We ran DFT (PBE) on P1 Y1 [P6$_{3}$/mmc, #194] and found that its bulk modulus B$_{0}$ is 67 GPa.